Calculated properties

Crystal & Symmetry & System & Theory & Remark & Result \\
\hline
amorphous SiO2 with 4.1 OH per nm² & - & tricarbonyl(2,3-dimethylbutadiene)ruthenium adsorbed on a full inhibitor layer of (dimethylamino)trimethylsilane (bound by SiMe3(NMe2) + H* → SiC3H9* + C2H7N; 2.8 per nm²), less one molecule per cell,, 1.45 nm² cell & transition-state theory on optB88-vdW//r²SCAN+rVV10 & not checked against measurements; one patch of a glass that a learned potential made; the slab has a lower form; with estimated vibrations & log10 of the rate constant of molecular desorption in s⁻¹ (150 °C) 9.5; log10 of the rate constant of molecular desorption in s⁻¹ (250 °C) 11.2; log10 of the rate constant of molecular desorption in s⁻¹ (350 °C) 12.4 \\
a-Si3N4 surface bearing 4.3 NH2 groups and 4.3 NH groups per nm² & - & reaction N-H* + WCl5 → N-WCl4* + HCl, 1.16 nm² cell, gas at 10 Pa & transition-state theory on r²SCAN+rVV10 & this method missed its lab check on sticking probabilities; includes a surface proton's move; its edge-sharing tetrahedra may be unusually reactive; one patch of a glass that a learned potential made; other bonds change too; the slab has a lower form & log10 of the net rate per site in s⁻¹, ignoring competing reactions (150 °C) 3.4; log10 of the net rate per site in s⁻¹, ignoring competing reactions (250 °C) 4.1; log10 of the net rate per site in s⁻¹, ignoring competing reactions (350 °C) 4.0; log10 of the net rate per site in s⁻¹, ignoring competing reactions (450 °C) 4.0 \\
amorphous HfO2 film surface with an areal OH density of 6.7/nm² & - & reaction [C5H7O2]* + Hf(NEtMe)4 → NEtMe* + [C5H7O2]Hf(NEtMe)3* (Hf(NEtMe)4 = tetrakis(ethylmethylamido)hafnium) at a full inhibitor layer of acetylacetone (enol) (bound by Hacac + OH* → C5H7O2* + H2O; 3.3 per nm²), less one molecule per cell,, 1.19 nm² cell & r²SCAN+rVV10 & not checked against measurements; one patch of a glass that a learned potential made; other bonds change too & reaction energy (from the separated reactants to the adsorbed products) 0.04 eV \\
step from cyclo[C(CHCH2)CHCH(O)CHCHCH]* and O* (initial state) to cyclo[C(CCH2)CHCH(O)CHCHCH]* and OH* (final state) on the Mo(111) facet & - & - & RPBE//rev-vdW-DF2 & - & activation barrier from the separately adsorbed reactants 0.96 eV \\
initially clean wurtzite ZnO(10-10) surface after adsorption of 11.9 H atoms per nm² & - & reaction 1/2 H2(g) → H(surface), 1.34 nm² cell & HSE06//r²SCAN+rVV10 & not checked against measurements & mean reaction energy (from zero up to this coverage) -0.28 eV; mean reaction energy (from 8.9 per nm² up to this coverage) -0.17 eV \\
amorphous Al2O3 film surface with an areal OH density of 7.2/nm² & - & reaction O-H* + MoOF4 → O-MoOF3* + HF at a full inhibitor layer of (dimethylamino)trimethylsilane (bound by SiMe3(NMe2) + H* → SiC3H9* + C2H7N; 2.7 per nm²), 1.11 nm² cell & r²SCAN+rVV10 & one patch of a glass that a learned potential made; the slab has a lower form & reacting H-F distance at the transition state 1.19 Å; reacting Mo-O distance at the transition state 1.93 Å; reacting O-H distance at the transition state 1.18 Å; reacting Mo-F distance at the transition state 2.29 Å \\
4H-SiC & P63mc & Li on Si's site, 4H polytype, quasi-cubic (k) Si site, charge -3, no free-carrier scattering, averaged over directions & PBEsol (partly with r²SCAN force constants) + T-matrix and Boltzmann transport & the same calculation in r2SCAN missed its lab check on dopants that give free carriers; the defect's scattering is probably a little low & lattice thermal conductivity at 300 K (1e17 defects/cm³) 425 W/(m K); lattice thermal conductivity at 300 K (1e18 defects/cm³) 422 W/(m K); lattice thermal conductivity at 300 K (1e19 defects/cm³) 393 W/(m K); lattice thermal conductivity at 300 K (1e20 defects/cm³) 266 W/(m K); lattice thermal conductivity at 300 K (1e21 defects/cm³) 110 W/(m K) \\
underdense amorphous InGaZnO4 of density 5.24 g/cm³ & - & O atom (neighbours In at 2.07 Å (which has 5 O), In at 2.11 Å (5 O), In at 2.12 Å (6 O)), defect-free, quenched sample 1, 1 eV broadening, energy scale calibrated to ZnO's measured peak & r²SCAN with a full core hole & such values missed their lab check; a learned potential made the glass & onset of the O K-edge absorption (where the cross-section reaches 0.25 Mb) 531.28 eV; centroid of the O K-edge absorption (over 528 to 548 eV) 538.33 eV; peak energy of the O K-edge absorption (1st of 4 peaks) 532.8 eV; peak energy of the O K-edge absorption (2nd of 4 peaks) 534.8 eV; peak energy of the O K-edge absorption (3rd of 4 peaks) 538.3 eV; peak energy of the O K-edge absorption (4th of 4 peaks) 543.9 eV \\
amorphous In-Ga oxide (In:Ga = 1:1) & - & In atom (bonded to 5 O; 3.75 Å from the defect) at an O vacancy holding one H (charge +1; as H on metal; the missing O was bonded to 2 In and 1 Ga; nearest metals Ga at 1.7 Å, In at 2.1 Å, In at 2.8 Å, Ga at 3.1 Å and Ga at 3.2 Å) & HSE06 on r²SCAN geometries & such values missed their lab check, which had only other elements; a learned potential made the glass & quadrupole coupling C_Q of ¹¹⁵In -173 MHz \\
Si–O bond-breaking step in the wet etching of SiO2 (modeled by the Si(OH)3-OSi(OH)3 cluster) by aqueous HF with acetic acid & - & 3 further explicit waters, etchant at 1 mol/L, its parts already together, associative path & r²SCAN-D4/SMD//B3LYP-D4 & this method missed its lab check & Gibbs energy of the reactant complex relative to the separated reactants (25 °C) -0.7 kJ/mol; Gibbs energy of the first transition state relative to the separated reactants (Si-F forms, 25 °C) 38.4 kJ/mol; Gibbs energy of the first intermediate relative to the separated reactants (adduct, 25 °C) 17.2 kJ/mol; Gibbs energy of the second transition state relative to the separated reactants (H transfer, 25 °C) 23.9 kJ/mol; Gibbs energy of the second intermediate relative to the separated reactants (adduct, 25 °C) 24.5 kJ/mol; Gibbs energy of the third transition state relative to the separated reactants (Si-O breaks, 25 °C) 35.2 kJ/mol \\
diamond cubic silicon & - & substitutional Cl, charge +1, no free-carrier scattering, 1e20 defects/cm³ & r²SCAN + T-matrix and Boltzmann transport & this method missed its lab check on dopants that give free carriers; rough, as its electronic state depends on the k-points; rough, as an atom is too loosely held to be harmonic; its structure depends on the supercell's size & reduction of the lattice thermal conductivity at 300 K 65 %; added thermal resistivity at 300 K 11 m K/kW \\
the gas-phase dissociative ionization e⁻ + SeH(OEt) → SeH + OEt⁺ (rearranged) + 2 e⁻ & - & - & PBE0-D3(BJ)//ωB97X-D3(BJ) & not checked against measurements & thermochemical threshold energy at 0 K 8.42 eV \\
Pca2₁ ZrO2 with 3.12% Ca on cation sites, compensated by vacancies on 1.56% of O sites & - & (001) film at +2% biaxial strain, one quasi-random Zr31CaO63 cell, uniform polarization reversal with the polar and spacer layers swapping roles & GGA-PBEsol & not checked against measurements & switching barrier 16.1 meV per formula unit; energy of the reversed state relative to the start, with the dopants left in place 11.6 meV per formula unit; spontaneous polarization (half the charge switched along c) 42.6 μC/cm² \\
hexagonal ruthenium & P6_3/mmc & unsupported 0.64-nm-thick nanosheet with (0001) faces, made, 3 atomic layers, with 7.9 Cl atoms/nm² adsorbed in an ordered layer on the top face, 300 K, current along [1-100] & RPBE on rescaled r²SCAN geometries & not checked against measurements; the adsorbed atoms are so close that they probably repel and overlap & ballistic conductance per width 11.8 G₀/nm; ballistic conductance per cross-sectional area 1.42 ×10¹⁵ S/m²; ratio to the bulk's ballistic conductance per area 1.03; ratio to the bulk's conductivity (at the same constant relaxation time) 0.877; ratio to the clean film's ballistic conductance (along the same crystal direction) 0.904 \\
ligand-exchange equilibrium [Hf(OH)2(H2O)6]²⁺ + C6H8O7 ⇌ [Hf(C6H6O7)(H2O)5]²⁺ + 3 H2O in water & - & ligand, in any protonation state: citrate & ωB97M-V/SMD//B3LYP-D4 with no outer waters & not checked against measurements, and ωB97M-V/SMD's mean absolute error on binding constants is 8.1 log units & log10 of the equilibrium constant at 25 °C 11.1; standard Gibbs energy of reaction at 25 °C -63.6 kJ/mol \\
cubic zirconium carbide & Fm-3m & H bound to the Zr vacancy, H next to 5 Zr, host C displaced off the lattice sites, including the vacancy's formation, H taken from H2 gas, removed Zr referred to the pure element & RPBE on rescaled r²SCAN geometries & not checked against measurements & solution energy (without zero-point energy) 6.18 eV; solution energy (with zero-point energy from r2SCAN) 6.20 eV \\
Pb + Cl⁻ dissociation channel of gas-phase PbCl⁻ & - & - & ωB97M-V//ωB97X-D3(BJ) & not checked against measurements; an atom's spin-orbit lowering may be too small & dissociation energy at 0 K 0.91 eV \\
gaseous Ti(OH) & - & name: hydroxotitanium & ωB97M-V without VV10//ωB97X-D3(BJ) & a ground state's spin is unsure & dipole moment 1.31 D \\
silylation channel of the gas-phase SiH2Cl2 + SiHCl3 reaction leading to SiH2ClSiCl3 + HCl & - & - & transition-state theory with Eckart tunneling on PW6B95-D3(BJ)//ωB97X-D3(BJ) & not checked against measurements & log10 of the rate constant in cm³ molecule⁻¹ s⁻¹ (100 °C, high-pressure limit) -48.8; log10 of the rate constant in cm³ molecule⁻¹ s⁻¹ (200 °C, high-pressure limit) -41.5; log10 of the rate constant in cm³ molecule⁻¹ s⁻¹ (300 °C, high-pressure limit) -36.8; log10 of the rate constant in cm³ molecule⁻¹ s⁻¹ (400 °C, high-pressure limit) -33.4 \\
crystalline ScF3 & Pm-3m & etch reaction ScF3(s) + CO(g) → ScF3(CO)(g) & rev-vdW-DF2//r²SCAN+rVV10 & only r2SCAN+rVV10 has a lab check's verdict & overall reaction energy per atom removed 2.68 eV \\
gaseous Ir(N(CH3)2)F5 & - & - & ωB97X-D3(BJ) & spin-contaminated & dipole moment 9.05 D \\
gas-phase reaction [RhCl(cod)]2 → 2 RhCl(cod) & - & cod: 1,5-cyclooctadiene & ωB97M-V//PBE0-D3(BJ) & not checked against measurements & dissociation enthalpy at 298 K 235.1 kJ/mol; Gibbs energy of reaction at 298 K and 1 bar 171 kJ/mol; Gibbs energy of reaction at 500 K and 1 bar 126 kJ/mol; Gibbs energy of reaction at 700 K and 1 bar 81 kJ/mol \\
gaseous Hf(OiPr)2 & - & name: diisopropoxohafnium & PBE0-D3(BJ)//ωB97X-D3(BJ) & not checked against measurements & vertical ionization energy 6.25 eV; adiabatic ionization energy 5.78 eV; adiabatic electron affinity 0.25 eV; anion vertical detachment energy 0.53 eV \\
a free-standing (001) film of 6 cation layers cut from polar orthorhombic (Pca21) Hf0.5Zr0.5O2 & - & polar axis c, Hf and Zr in alternate planes, with 2 NH3 taken up on each face per 26 Å² cell, faces named by its polarization as cut & HSE06 on r²SCAN+rVV10 geometries & not checked against measurements; the film left that phase as it relaxed, and what it became depends on the search & excess energy per surface area (mean of both faces, relative to the crystal and free NH3 at 0 K) 0.643 J/m²; energy relative to the bulk monoclinic (P21/c) phase and free NH3 at 0 K 244.1 meV per cation \\